Formula & Space group & System & Method & Remark & Result \\
\hline
gas-phase dissociative electron attachment e⁻ + SnCl(NMe2)2 → Sn(NMe2)2⁻ + Cl & - & - & ωB97M-V//ωB97X-D3(BJ) & not checked against measurements & thermochemical threshold energy at 0 K 1.81 eV \\
gaseous HfCl2(NEtMe)⁺ & - & singlet, rearranged, cation of: dichloro(ethylmethylamido)hafnium & ωB97X-D3(BJ) & - & zero-point energy 3.082 eV \\
NiGe₂ (nickel germanide) & Cmce & r2SCAN structure, axes c < b < a & PBEsol + Boltzmann transport with a constant mean free path & the same calculation in r2SCAN missed its lab check & apparent carrier density from the size of the mean Hall coefficient at 295 K 9.64 ×10²² cm⁻³; Hall mobility at 295 K per nm of mean free path 0.527 cm²/(V s) \\
Cu(111) slab, initially bare, with I surface coverage of 6.1 atoms per square nanometre & - & reaction HI(g) → I(surface) + 1/2 H2(g), 0.66 nm² cell & RPBE//r2SCAN+rVV10 & r2SCAN+rVV10 missed its lab check & mean reaction energy (from zero up to this coverage) -1.07 eV \\
ferroelectric orthorhombic phase of HfO₂ with 12.5% Si on cation sites, the dopants filling neighbouring cation layers perpendicular to [100] one after another & - & stress-free, Hf28Si4O64 cell, single domain, axis 1 the long one and 3 along the polarization as counted from fluorite & HSE06 & not checked against measurements & elastic constant C11 328 GPa; elastic constant C22 393 GPa; elastic constant C33 391 GPa; elastic constant C23 142 GPa; elastic constant C13 98 GPa; elastic constant C12 137 GPa \\
m-HfO₂ & - & W on the Hf site, net spin 0 μB at charge +2 and 1 μB at charge +1 & r2SCAN & this method missed its lab check & transition level above valence band (+2/+1) 2.21 eV; transition level below conduction band (+2/+1) 2.38 eV \\
reaction cyclo[CH2CH2CH2CH2CHCH]* → cyclo[CH2CH2CH2CHCHCH]* + H* on Al-terminated γ-TiAl(110) & - & - & harmonic transition-state theory on r2SCAN+rVV10//rev-vdW-DF2 & the same calculation in rev-vdW-DF2 missed its lab check on barriers; the slab's lower magnetic state isn't used & log10 of the forward rate constant in s⁻¹ (200 °C) 0.8; log10 of the forward rate constant in s⁻¹ (300 °C) 2.8; log10 of the forward rate constant in s⁻¹ (400 °C) 4.2; log10 of the backward rate constant in s⁻¹ (300 °C, per site at unit coverages) 1.6; log10 of the reaction probability per collision from the gas (300 °C) -8.4 \\
rutile TiO₂ & P4₂/mnm & Ru on the Ti site & G0W0 from r2SCAN + r2SCAN relaxation energies & less sure for a partly filled d or f shell; the host's gap is unsure; not converged with the cell's size; not checked against measurements & transition level above valence band (-1/-2) 2.36 eV \\
initially bare Pt(111), after adsorbing 1.2 O per nm² & - & 0.80 nm² cell & r2SCAN+rVV10 & r2SCAN+rVV10's magnetism here may be an artefact & mean Bader charge before the modification (surface Pt bonded to 1 O of the added atoms) -0.05 e; mean Bader charge after the modification (surface Pt bonded to 1 O of the added atoms) 0.22 e; mean length of the intact back bonds to Pt before the modification (surface Pt bonded to 1 O of the added atoms) 2.782 Å; mean length of the intact back bonds to Pt after the modification (surface Pt bonded to 1 O of the added atoms) 2.827 Å \\
GaAs (gallium arsenide) & F4̄3m & ordered substitutional alloy with Sb occupying 1/4 of the As sites, neutral Ga4As3Sb cell of symmetry P-43m, in tension along [111], other stresses relaxed & r2SCAN & - & strain energy (at 1% tensile strain) 1.0 meV/atom; strain energy (at 2.5% tensile strain) 5.9 meV/atom; strain energy (at 5% tensile strain) 22.9 meV/atom; strain energy (at 7.5% tensile strain) 49.3 meV/atom; strain energy (at 10% tensile strain) 83.4 meV/atom; strain energy (at 12.5% tensile strain) 123.2 meV/atom \\
a free-standing (-111) film of 6 cation layers cut from monoclinic (P21/c) HfO2 & - & bare, doped with 1 Si for Hf per 44 Å² cell, dopants in the second cation layer & LDA on r2SCAN+rVV10 geometries & the same calculation in r2SCAN+rVV10 missed its lab check & segregation energy from the film's middle (negative if favorable) -0.079 eV per Si \\
p(2×2) asymmetric-dimer structure of clean Si₀.₅Ge₀.₅(100) & - & reaction SiHCl3 → SiHCl2* + Cl*, 1.22 nm² cell, gas at 10 Pa & transition-state theory on rev-vdW-DF2//r2SCAN+rVV10 & this method missed its lab check on sticking probabilities; a lower path may exist; one random arrangement of the alloy & log10 of the net rate per site in s⁻¹, ignoring competing reactions (150 °C) -0.4; log10 of the net rate per site in s⁻¹, ignoring competing reactions (250 °C) -0.3; log10 of the net rate per site in s⁻¹, ignoring competing reactions (350 °C) -0.3; log10 of the net rate per site in s⁻¹, ignoring competing reactions (450 °C) -0.5 \\